First-principles data

We ran B2GP-PLYP-D3(BJ)//ωB97X-D3(BJ) on gaseous MnI(CO)5⁺ (doublet, cation of: pentacarbonyliodomanganese) and found that its electronic energy of the sextet relative to the doublet is 0.56 eV.
When gaseous Mo(C2H4)(CO)⁻ (doublet, anion of: carbonyl(ethylene)molybdenum) is calculated with ωB97M-V//ωB97X-D3(BJ) (remark: a ground state's spin is unsure), the electronic energy of the sextet relative to the doublet is -0.02 eV and the electronic energy of the quartet relative to the doublet is -0.01 eV.
We ran PBE0-D3(BJ)//ωB97X-D3(BJ) on gaseous Mo(EtCp)(CO) (name: carbonyl(ethylcyclopentadienyl)molybdenum) and found that its electronic energy of the sextet relative to the doublet is 0.10 eV and its electronic energy of the quartet relative to the doublet is 0.29 eV.
When gaseous Mo(MeCp)(CO) (name: carbonyl(methylcyclopentadienyl)molybdenum) is calculated with B2GP-PLYP-D3(BJ)//ωB97X-D3(BJ) (remark: a ground state's spin is unsure; spin-contaminated), the electronic energy of the sextet relative to the doublet is 0.40 eV and the electronic energy of the quartet relative to the doublet is 0.47 eV.
We ran ωB97M-V//ωB97X-D3(BJ) on gaseous Mn(EtCp)2 (name: bis(ethylcyclopentadienyl)manganese) (remark: a ground state's spin is unsure) and found that its electronic energy of the sextet relative to the doublet is 0.11 eV.
When gaseous FeI2(CO)3⁺ (doublet, rearranged, cation of: tricarbonyldiiodoiron) is calculated with B2GP-PLYP-D3(BJ)//ωB97X-D3(BJ) (remark: a ground state's spin is unsure; lacks the spin-orbit correction), the electronic energy of the sextet relative to the doublet is 0.10 eV.